{"compound": "triclinic VAu3Al", "space_group": "P-1", "method": "r²SCAN", "calculated band gap [eV]": 0.00}
{"compound": "monoclinic BaCdP4O12", "space_group": "P21/c", "method": "r²SCAN", "calculated band gap [eV]": 5.41}
{"compound": "orthorhombic InGa2Sn4", "space_group": "Cmmm", "method": "r²SCAN", "calculated band gap [eV]": 0.00}
{"compound": "Mg3(BO3)(OH)3", "space_group": "P63/m", "method": "GW (G₀W₀@r²SCAN)", "calculated band gap [eV]": 7.07}
{"compound": "C22H14N2", "space_group": "P-1", "method": "r²SCAN+rVV10", "calculated band gap [eV]": 2.53}
{"compound": "triclinic NaCuI2Br6", "space_group": "P-1", "method": "HSE06", "calculated band gap [eV]": 0.48}
{"compound": "monoclinic Bi5Zr2O12", "space_group": "C2/m", "method": "HSE06", "calculated band gap [eV]": 0.55}
{"compound": "orthorhombic C2H5Li2NO6S", "space_group": "Pna21", "method": "HSE06", "calculated band gap [eV]": 7.32}
{"compound": "trigonal SrMg2F6", "space_group": "P-31m", "method": "HSE06", "calculated band gap [eV]": 9.38}
{"compound": "monoclinic Pb4FeSb6S14", "space_group": "P21/c", "method": "HSE06", "calculated band gap [eV]": 1.83}
{"compound": "tetragonal CaRu4B4", "space_group": "P42/nmc", "method": "r²SCAN", "calculated band gap [eV]": 0.00}
{"compound": "TlHg3Sb2Br3", "space_group": "Pbcm", "method": "HSE06", "calculated band gap [eV]": 1.55}
{"compound": "triclinic Mn2(CO3)3", "space_group": "P1", "method": "HSE06", "calculated band gap [eV]": 2.34}
{"compound": "monoclinic ordered Sr0.5Ca0.5LaSe2", "space_group": "P2/m", "method": "HSE06", "calculated band gap [eV]": 0.00}
{"compound": "monoclinic Cs2CaFeI6", "space_group": "C2/m", "method": "HSE06", "calculated band gap [eV]": 3.28}
{"compound": "Li4Sn3S8", "space_group": "R-3m", "method": "HSE06", "calculated band gap [eV]": 1.91}